{"formula": "orthorhombic ordered Cd0.75Zn0.25Te", "sg": "Pmc2_1", "xc": "PET-OMAD-S (machine-learned potential)", "K_0 [GPa]": 42}
{"formula": "tetragonal intermetallic Sc3Ru2Al", "sg": "P4/mmm", "xc": "HSE06", "remark": "doubtful: it includes the strain energy of another functional's geometry", "E_f [eV per atom]": -0.74}
{"formula": "Ag2GeS3", "sg": "Cmc21", "xc": "PBEsol", "50th-percentile optical transition energy [eV]": 4.053}
{"formula": "WAl4", "sg": "P1", "case": "Co substituting for Al (site 5 of 7), 1 in 24", "xc": "vdW-DF-C09", "average DOS within approximately ±0.4 eV of the Fermi level [states/eV per atom]": 0.425}